MoTeS/WS2 van der Waals heterostructure / r2SCAN+rVV10 / binding energy: 17.8 meV/Å² / spacing: 3.37 Å / interface dipole: 0.0539 eV
Fm-3m ScSb(100) on Fm-3m NdS(100) / r2SCAN+rVV10 / work of separation: 1.46 J/m² / shortest distance across: 2.72 Å / contact potential: 1.89 eV
P21/c Ca3WO6(010) with a Fm-3m KCl(110) overlayer / r2SCAN+rVV10 with HSE06 band edges / valence offset (film less substrate): -1.75 eV / conduction offset (film less substrate): 0.220 eV
Pnma BaCO3(100) on C2/c CaAl4O7(100) / r2SCAN+rVV10 / work of separation: 1.22 J/m² / shortest distance across: 1.94 Å / interface dipole: -0.696 eV
Pm-3m YZn(100)/Fm-3m LiCl(100) stack, fit 2 / r2SCAN+rVV10 with HSE06 band edges (remark: this method failed a lab check: a barrier's change between two metals on one substrate) / electron barrier: 2.42 eV / hole barrier: 5.48 eV
I4/mcm Ta2B(001) on Pm-3m BaZrO3(100) / r2SCAN+rVV10 / shortest distance across: 2.09 Å / interface dipole: 2.06 eV
Sb3Ta/a-Al2O3 interface / r2SCAN meta-GGA (remark: a learned potential made the glass; this method failed a lab check: effective work function on HfO₂) / effective work function: 4.71 eV
P63mc GaN(11-20) with a P63mc ZnO(11-20) overlayer, fit 2 / r2SCAN+rVV10 with HSE06 band edges / valence offset (film less substrate): -0.722 eV / conduction offset (film less substrate): -1.40 eV [experimental value: the interface of GaN with ZnO: valence band offset = 0.8 eV (GaN's edge is the higher, film, ZnO grown by plasma-enhanced MBE, XPS/UPS); the interface of ZnO with GaN: conduction band offset = 0.53 eV (in size, (0001) face, sputtered polycrystalline ZnO on GaN(0001), type II, photoemission)]
R-3m RbLaO2(10-14) with a Fd-3m MgAl2O4(110) overlayer / r2SCAN+rVV10 with HSE06 band edges / valence offset (film less substrate): -1.40 eV / conduction offset (film less substrate): 1.12 eV
Fm-3m NaCl(100) on Cmcm InVO4(011) / r2SCAN+rVV10 / work of separation: 0.534 J/m² / shortest distance across: 2.22 Å / interface dipole: -1.37 eV
P-6m2 NbN(10-10) on C2/c SrAl4O7(100) / r2SCAN+rVV10 (remark: this method failed a lab check: work of separation) / work of separation: 0.811 J/m²
Pnna GeAsSe(001) with an Ia-3 Sc2O3(100) overlayer / r2SCAN+rVV10 with HSE06 band edges / valence offset (film less substrate): -1.20 eV / conduction offset (film less substrate): 2.21 eV